compound & symmetry & system & theory & surface energy [J/m2] \\
\hline
La2NiCuO6 & R-3 & (11-20) surface, 10.9 Å film & GGA-PBEsol & 1.10 \\
TaSiP & P4/nmm & (100) surface, 6.8 Å film & GGA-PBEsol & 2.26 \\